BiLiPd2 (Pm-3m) by LDA (remark: doubtful: it includes the strain energy of another functional's geometry) → ΔE relative to the Fm-3m configuration 106.5 meV atom⁻¹
Ga2PdLi (P4/mmm), P4/mmm atomic arrangement with 33% mixed pairs by LDA (remark: doubtful: it includes the strain energy of another functional's geometry) → ΔE relative to the Fm-3m configuration 70.06 meV atom⁻¹
Ti2CaBaO6 (P4/mmm), P4/mmm atomic arrangement with 67% mixed pairs by rigid-ion Morse (force field) → ΔE relative to the Fm-3m configuration -9.881 meV atom⁻¹